Calculated properties

We ran HSE06 on the (110) face of Ti₃Ru₂ [P4/mmm] (4.3 Å thick film) and found that its density of states N(E) averaged over approximately EF ± 0.2 eV is 0.512 states/eV per atom. We ran PBEsol on the (001) face of Hf₂CoN₂ [I4/mmm] (11.6 Å thick film) and found that its density of states N(E) averaged over approximately EF ± 0.2 eV is 0.404 states/eV per atom. When the (010) face of CaMg₂Rh [Pnma] (7.8 Å thick film) is calculated with PBEsol, the density of states N(E) averaged over approximately EF ± 0.2 eV is 0.496 states/eV per atom. When the (110) face of PdAu₂Sn₂Sb₂ [C2/m] (11.9 Å thick film) is calculated with r²SCAN+SOC, the density of states N(E) averaged over approximately EF ± 0.2 eV is 0.355 states/eV per atom. When the (112̄0) face of CoPt₂Ni [R3̄m] (4.0 Å thick film) is calculated with r²SCAN, the density of states N(E) averaged over approximately EF ± 0.2 eV is 0.865 states/eV per atom, the spin polarisation near the Fermi level is -53.88 % and the largest atomic spin magnetic moment is 2.177 μB. We ran PBEsol on the (100) face of La₅GaSe₄ [I4/m] (9.6 Å thick film) and found that its density of states N(E) averaged over approximately EF ± 0.2 eV is 0.600 states/eV per atom. We ran r²SCAN+SOC on the (10-10) surface of TiPo [P63/mmc] (6.4 Å film) and found that its density of states N(E) averaged over approximately EF ± 0.2 eV is 0.899 states/eV per atom. We ran r²SCAN on the (001) face of AgCu₂Al [Pmmn] (14.0 Å thick film) and found that its density of states N(E) averaged over approximately EF ± 0.2 eV is 0.275 states/eV per atom. When the (110) face of Zr₄CoGa [P4/mcc] (9.2 Å thick film) is calculated with PBEsol, the density of states N(E) averaged over approximately EF ± 0.2 eV is 1.149 states/eV per atom. When the (0001) face of triiron silicide [P6₃/mmc] (6.1 Å thick film) is calculated with rVV10, the density of states N(E) averaged over approximately EF ± 0.2 eV is 1.050 states/eV per atom, the spin polarisation near the Fermi level is -16.55 %, the largest atomic spin magnetic moment is 2.076 μB, the magnetocrystalline anisotropy energy (MAE, easy axis positive) is 0.149 meV/atom, the magnetocrystalline anisotropy energy per unit film area (positive for an easy axis) is 1.320 mJ/m² and the orbital moment of the most magnetic element is 0.054 μB. We ran r²SCAN on LaTiSb₂ [P4/nmm] and found that its density of states N(E) averaged over approximately EF ± 0.2 eV is 0.722 states/eV per atom. We ran HSE03 on the (010) surface of Ru3GaAl2 [Cmmm] (12.6 Å film) and found that its density of states N(E) averaged over approximately EF ± 0.2 eV is 0.717 states/eV per atom.